Calculated properties

## La2PdNi3As4 in P-4m2, neutral Pd antisite on the Ni site (Pd_Ni) (4-fold site), 30-site supercell
HSE06 results
density of electronic states g(E) within roughly 0.4 eV on either side of the Fermi level: 0.322 states/eV per atom

## TaV5Rh2 in P-4m2
r2SCAN results
density of electronic states g(E) within roughly 0.4 eV on either side of the Fermi level: 0.894 states/eV per atom